The (100) surface of BaAg2Zn2 in I4/mmm (7.1 Å film) was studied in HSE06 hybrid DFT, where its vacuum work function equals 3.1 eV.
A (11-20) slab of Rh2Co5Ni intermetallic in No. 160 (t_film = 5.1 Å) was studied in DFT (PBEsol), where its average nearest-neighbor distance equals 2.375 Å, its z_max − z_min of the slab's atomic positions equals 3.934 Å and its minimum interatomic distance equals 2.313 Å.
Within PET-OMat-S+D3(BJ) (machine-learned potential), a neutral vacancy on the carbon sublattice (site 1 of 2) in C3N in No. 65 (C-rich limit, 32-atom supercell) is found to have an E_form of 7.5 eV.
Cd5S2Te3 in No. 44 was studied in PET-OMat-S+D3(BJ) (machine-learned potential), where its volume equals 30 A^3/atom.
lanthanum aluminum sulfide (La3AlS6) in No. 146 was studied in OFR2, where its ΔH_mix relative to La2S3 (R-3c) and Al2S3 (R-3c) equals 66.36 meV/atom.
Within DFT (PBEsol), AgSSrTe2Y(010) in No. 63 (t_film = 7.1 Å) is found to have an ionization energy of 3.7 eV.
Within mBEEF, URhAl in P-62m is found to have an electronic DOS in a window of about ±0.4 eV centered on the Fermi energy of 1.510 states/eV per atom, a spin polarization near E_F of 55.92 % and a largest local magnetic moment (spin contribution) of 2.085 μB. Measurements on it find an ordered moment of 0.94 μB (ZrNiAl type, for U, polarized neutron diffraction).
Within MS-B86bl, a (11-20) slab of titanium tantalum gallium carbide (Ti3TaGa2C2) in No. 156 (t_film = 7.6 Å) is found to have a vacuum work function of 3.1 eV.